compound; space group; case; functional; remark; E_form [eV]
Ta₅Mo₃ intermetallic; Pmm2; neutral Ta-on-Mo antisite defect (next to 4 Mo and 4 Ta), 32-atom supercell, Mo-rich conditions; r²SCAN+SOC; doubtful: it includes the strain energy of another functional's geometry; 0.37
HfPt₂S₂Se₄; P3m1; neutral Se vacancy defect (site 3 of 4), 36-atom supercell, elemental reference states; rVV10; -; 1.73
Zr₆PtPd intermetallic; Pm3̄; neutral Pt vacancy defect, 32-atom supercell, elemental reference states; SevenNet-l3i5 (machine-learned potential); -; 4.34
La₆RhZn₂ intermetallic; P6̄2m; neutral interstitial Zn, 27-atom supercell, elemental reference states; DFT-r2SCAN; -; -0.62